{"formula": "Mg3S2Te", "sg": "Immm", "xc": "DFT (r2SCAN)", "remark": "doubtful", "mean electron mass [m_e]": 0.31}
{"formula": "tetragonal Zn₂TeSO₈", "sg": "P4̄m2, #115", "xc": "DFT (PBEsol)", "volume [Å³/atom]": 22.7}
{"formula": "monoclinic Sr₂CaIrSe₆", "sg": "P2₁/c, #14", "xc": "DFT (PBEsol)", "remark": "without LO-TO splitting", "top optical phonon [cm-1]": 255}
{"formula": "orthorhombic ordered InP₀.₈₇₅As₀.₁₂₅", "sg": "Fmm2, #42", "xc": "hybrid DFT (HSE06)", "calculated band gap [eV]": 1.24}
{"formula": "CsRbCd2SbAs", "sg": "Amm2", "xc": "PET-OMAD-S (machine-learned potential)", "volume [Å³/atom]": 32.0}
{"formula": "tetragonal Tl₂FeF₅", "sg": "P4/mmm, #123", "xc": "B1WC", "largest spin moment on one atom [μB]": 4.241}
{"formula": "hexagonal MoReS₄", "sg": "P6̄m2, #187", "case": "on the lattice of MoReSe4", "xc": "rev-vdW-DF2", "mean distance to the nearest neighbour [Å]": 2.423, "mean distance from the S site to its 3 nearest neighbours [Å]": 2.423}
{"formula": "orthorhombic ErSeI", "sg": "Pmmn, #59", "case": "+0.5% biaxial strain in the (001) plane", "xc": "rVV10+SOC", "remark": "not the ground state", "density of states within about 0.2 eV of the Fermi level [states/eV per atom]": 1.138, "largest spin moment on one atom [μB]": 2.542, "largest orbital moment on one atom, in size [μB]": 1.850}
{"formula": "orthorhombic SiO₂", "sg": "P2₁2₁2₁, #19", "case": "+2% biaxial strain in the (010) plane", "xc": "DFT (PBEsol)", "hole mass (harmonic mean over directions) [m_e]": 1.667, "energy relative to the unstrained cell [meV/atom]": 0.723, "mean in-plane stress, positive in tension [GPa]": 0.771}
{"formula": "rhombohedral Zr₄NbCN₄", "sg": "R3m, #160", "case": "+3.6% biaxial strain in the (0001) plane", "xc": "DFT (r2SCAN)", "strain normal to the (0001) plane [%]": -2.506}
{"formula": "monoclinic Ta₂VWC₃", "sg": "Cm, #8", "xc": "DFT (r2SCAN)", "reflectance at 589 nm [%]": 52.10, "refractive index at 589 nm": 3.596, "refractive index at 193 nm": 2.060}
{"formula": "trigonal Li₂SnSTe₂", "sg": "P3m1, #156", "xc": "MACE-MPA-0 (machine-learned potential)", "volume [Å³/atom]": 24.2}
{"formula": "tetragonal AgCd₂GaTe₄", "sg": "I4̄2m, #121", "xc": "RS-DDH", "calculated band gap [eV]": 1.09}
{"formula": "hexachlorobenzene (C₆Cl₆)", "xc": "HSE06+D3", "calculated smallest direct gap [eV]": 4.731}
{"formula": "trigonal Sn₂TiS₃Te₃", "sg": "P3m1, #156", "xc": "SCAN", "remark": "doubtful: it includes the strain energy of another functional's geometry", "energy of formation [eV/atom]": -0.49}
{"formula": "trigonal CSe₂", "sg": "P3̄m1, #164", "xc": "optB88-vdW", "energy of formation [eV/atom]": 1.36}
{"formula": "tetragonal Ta₂Ru₅Co", "sg": "P4/mmm, #123", "case": "-3% biaxial strain in the (100) plane", "xc": "DFT (r2SCAN)", "lattice constant c [Å]": 7.411, "density [g/cm³]": 13.91, "mean distance to the nearest neighbour [Å]": 2.611, "shortest distance from Ru to its first shell of neighbours [Å]": 2.589, "longest distance from Ru to its first shell of neighbours [Å]": 2.765, "strain normal to the (100) plane [%]": 3.891}
{"formula": "cubic PbTi₂ZrO₆", "sg": "Fm3̄m, #225", "case": "at 8 GPa", "xc": "SCAN", "remark": "doubtful: the run may have ended in a false, metastable or unconverged electronic or spin state", "density of states within about 0.2 eV of the Fermi level [states/eV per atom]": 0.601, "largest spin moment on one atom [μB]": 0.000}
{"formula": "rhombohedral As₂SSe₂", "sg": "R3̄m, #166", "case": "at 4 GPa", "xc": "N12-SX", "calculated smallest direct gap [eV]": 0.558}
{"formula": "hexagonal ordered Cs₂Rb₀.₅K₀.₅Bi", "sg": "P6̄2m, #189", "xc": "hybrid DFT (HSE06)", "volume [Å³/atom]": 55.0}
{"formula": "cubic KYHfTiO₆", "sg": "F4̄3m, #216", "case": "on the lattice of KLaHfTiO6", "xc": "DFT (r2SCAN)", "mean electron mass [m_e]": 0.57}
{"formula": "Ge2Bi2S5", "case": "sheet, on the lattice of Ge2Bi2Se5", "xc": "DFT (PBEsol)", "electron affinity [eV]": 5.61}
{"formula": "MoNiB2", "sg": "Pnma", "xc": "DFT (r2SCAN)", "density of states within about 0.4 eV of the Fermi level [states/eV per atom]": 0.268}
{"formula": "orthorhombic YNiAl₃", "sg": "Pnma, #62", "case": "+0.75% uniaxial strain along [010]", "xc": "DFT (PBEsol)", "volume [Å³/atom]": 17.2}
{"formula": "UCd2O5", "sg": "C2/c", "xc": "DFT (r2SCAN)", "hole mass (harmonic mean over directions) [m_e]": 2.287}
{"formula": "In4CuO7", "sg": "C2/m", "case": "at 8 GPa", "xc": "DFT (PBEsol)", "density of states within about 0.4 eV of the Fermi level [states/eV per atom]": 0.067}
{"formula": "tetragonal FeIr₄In₃", "sg": "P4/mmm, #123", "case": "+1.2% biaxial strain in the (001) plane", "xc": "GAM", "remark": "doubtful: it relaxed to a cell whose proportions differ from the given one's by over 8%", "density of states within about 0.2 eV of the Fermi level [states/eV per atom]": 0.802, "spin polarisation near the Fermi level [%]": -39.06, "largest spin moment on one atom [μB]": 3.419, "energy relative to the unstrained cell [meV/atom]": 1.687, "mean in-plane stress, positive in tension [GPa]": 0.480}
{"formula": "rhombohedral ordered Ga₀.₁₂₅Sc₀.₈₇₅N", "sg": "R3̄m, #166", "xc": "DFT (r2SCAN)", "energy of formation [eV/atom]": -1.95}
{"formula": "trigonal Sc₂CuGeO₅", "sg": "P3m1, #156", "xc": "r2SCAN+rVV10", "energy of formation [eV/atom]": -2.32}
{"formula": "trigonal HgMg₂S₂Te", "sg": "P3m1, #156", "xc": "hybrid DFT (HSE06)", "calculated band gap [eV]": 0.39}
{"formula": "monoclinic CrRh₂Se₄", "sg": "C2/m, #12", "case": "spins 120° spiral", "xc": "DFT (PBEsol)", "net moment [μB/atom]": 0.00}
{"formula": "orthorhombic Ta₃SiC", "sg": "Cmcm, #63", "xc": "MACE-MPA-0 (machine-learned potential)", "bulk modulus [GPa]": 277}